ordered InAs0.25P0.75 (Pm-3m) by DFT-HSE06 → formation energy per atom -0.01 eV per atom
CaCu2ScTa (I-4m2) by PET-MAD-S 1.6 (machine-learned potential) (remark: doubtful: it relaxed to a cell whose proportions differ from the given one's by over 8%) → lowest zone-center optical phonon frequency (negative if imaginary) 93.09 1/cm
AsBeLi (P63/mmc) by PET-OMat-S (machine-learned potential) → formation energy per atom -0.01 eV per atom
Ta2Mo3W (Cmmm) by DFT (LDA) → calculated Eg 0.00 eV